First-principles data

[GGA-PBEsol] In2CS (R3m), neutral In vacancy (4-fold site), 28-atom cell: maximum host-atom displacement Δr_max = 0.370 Å
[LDA] boron nitride (No. 119), neutral vacant N site, (001) biaxial strain ε = -2%, 32-atom cell, N-rich limit (remark: doubtful: it includes the strain energy of another functional's geometry): E_f = 8.2 eV